pristine W(110), reaction HfCl4 → HfCl3* + Cl* at a full inhibitor layer of bis(dimethylamino)dimethylsilane (bound by SiMe2(NMe2)2 → SiC4H12N* + C2H6N*; 1.3 per nm²), in-plane cell area 1.48 nm², pressure of the gas 10 Pa / transition-state theory on rev-vdW-DF2//r²SCAN+rVV10 (remark: not checked against measurements; from a constrained structure, not a true saddle; the inhibitors move aside, over an unknown barrier; the top may be a constrained point on the way into the layer; with estimated vibrations) / activation energy of the reaction from the adsorbed state, from the local Arrhenius slope at 250 °C 0.24 eV / log10(r_fwd / s⁻¹) per site at 250 °C, reverse reaction neglected -0.7
pristine Ru(0001), reaction Si(OH)(OtBu)3 → C12H27O4Si* + H* (by O-H scission; Si(OH)(OtBu)3 = tris(tert-butoxy)(hydroxy)silane) at a full inhibitor layer of butanethiol (bound by BuSH → C4H9S* + ½ H2; 5.7 per nm²), in-plane cell area 1.57 nm², pressure of the gas 10 Pa / transition-state theory on optB88-vdW//r²SCAN+rVV10 (remark: not checked against measurements; a surface atom is drawn up, over an unknown barrier; from a constrained structure, not a true saddle; with estimated vibrations) / activation energy of the reaction from the adsorbed state, from the local Arrhenius slope at 250 °C 6.89 eV / log10 k_fwd (k_fwd in s⁻¹, adsorbed reactant) at 250 °C -52.8 / lg of the reactive collision probability at the surface at 250 °C -64.2
OH-terminated amorphous HfO2 (6.7 OH nm⁻²), reaction C8H17S* + H2O → OctSH + OH* at a full inhibitor layer of 1-octanethiol (bound by OctSH + OH* → C8H17S* + H2O; 4.2 per nm²), in-plane cell area 1.19 nm², pressure of the gas 10 Pa / transition-state theory on optB88-vdW//r²SCAN+rVV10 (remark: r2SCAN+rVV10 missed its lab check on layers' densities and losses; one patch of a glass that a learned potential made) / activation energy of the reaction from the adsorbed state, from the local Arrhenius slope at 250 °C 0.71 eV / log10 k_fwd (k_fwd in s⁻¹, adsorbed reactant) at 250 °C 5.8 / log10(k_rev/s⁻¹) at 250 °C 2.4 / Ea for desorption of the gaseous product (Arrhenius, 250 °C) 1.97 eV / base-10 logarithm of the product desorption rate constant in s⁻¹ at 250 °C 1.3 / lg of the reactive collision probability at the surface at 250 °C -2.7
amorphous SiO2 with 4.1 F per nm², reaction RuCp2 → Ru(C5H5)* + C5H5* (opening one of the surface's Si-O bonds; RuCp2 = bis(cyclopentadienyl)ruthenium), 1.45 nm² cell, gas at 10 Pa / transition-state theory on optB88-vdW//r²SCAN+rVV10 (remark: r2SCAN+rVV10 missed its lab check on sticking probabilities; one patch of a glass that a learned potential made; the slab has a lower form) / activation energy of the reaction from the adsorbed state, from the local Arrhenius slope at 250 °C 3.23 eV / log10 k_fwd (k_fwd in s⁻¹, adsorbed reactant) at 250 °C -18.5 / log10(k_rev/s⁻¹) at 250 °C 11.3 / log10(r_fwd / s⁻¹) per site at 250 °C, reverse reaction neglected -23.8
bare Cu(111), reaction [C2H4S2]H* + HfCl4 → [C2H4S2]HfCl3* + HCl at a full inhibitor layer of 1,2-ethanedithiol (bound by ethanedithiol → C2H5S2* + ½ H2; 6.1 per nm²), 1.48 nm² cell, gas at 10 Pa / transition-state theory on optB88-vdW//r²SCAN+rVV10 (remark: not checked against measurements; an unconfirmed saddle; with estimated vibrations) / activation energy of the reaction from the adsorbed state, from the local Arrhenius slope at 250 °C 0.86 eV / log10 k_fwd (k_fwd in s⁻¹, adsorbed reactant) at 250 °C 4.8 / log10(k_rev/s⁻¹) at 250 °C 10.5 / lg of the reactive collision probability at the surface at 250 °C -4.8
bare (100) face of TiN, reaction [C2H5S]* + Ru(tmm)(CO)3 → [C2H5S]Ru(tmm)(CO)2* + CO (Ru(tmm)(CO)3 = tricarbonyl(trimethylenemethane)ruthenium) at a full inhibitor layer of diethyl sulfide (bound by Et2S → C2H5S* + C2H5*; 2.2 per nm²), in-plane cell area 1.78 nm², pressure of the gas 10 Pa / transition-state theory on rev-vdW-DF2//r²SCAN+rVV10 (remark: not checked against measurements; a higher saddle may lie on the way; an unconfirmed saddle; its electronic state is in doubt; with estimated vibrations) / activation energy of the reaction from the adsorbed state, from the local Arrhenius slope at 250 °C 1.84 eV / log10 k_fwd (k_fwd in s⁻¹, adsorbed reactant) at 250 °C -4.7
amorphous Si3N4 bearing 4.3 fluorine atoms and 4.3 NH groups per square nanometer, reaction N-H* + Ru(EtCp)2 → N-Ru(EtCp)* + EtCpH (Ru(EtCp)2 = bis(ethylcyclopentadienyl)ruthenium), in-plane cell area 1.16 nm², pressure of the gas 10 Pa / transition-state theory on HSE06-D3(BJ)//r²SCAN+rVV10 (remark: r2SCAN+rVV10 missed its lab check on sticking probabilities; crowded by its periodic images; its edge-sharing tetrahedra may be unusually reactive; one patch of a glass that a learned potential made; the slab has a lower form) / activation energy of the reaction from the adsorbed state, from the local Arrhenius slope at 250 °C 2.57 eV / log10 k_fwd (k_fwd in s⁻¹, adsorbed reactant) at 250 °C -11.9 / log10(r_fwd / s⁻¹) per site at 250 °C, reverse reaction neglected -16.5